DFT results

Formula & System & Theory & Remark & Gibbs energy barrier at 25 °C (largest rise from the reactants or any minimum reached first) [kJ/mol] \\
\hline
wet-etch step in which aqueous H₂PO₄⁻ breaks the Ta-O bond of the Ta₂O₅ cluster model TaO(OH)₂-OTaO(OH)₂ & microsolvated by 3 additional H2O, etchant at 1 M, associative route (new group binds the metal first), not the lowest identified & ωB97M-V/C-PCM//B3LYP-D4 & this method missed its lab check; rough, as a constrained structure stands in for a saddle; the metal has fewer neighbors than in many solids, so may react far more easily than its film; the metal may hold too few waters; ωB97M-V's barriers on metals are below measured ones; forms with a further bridge, which can be much lower, were left out & 106.2 \\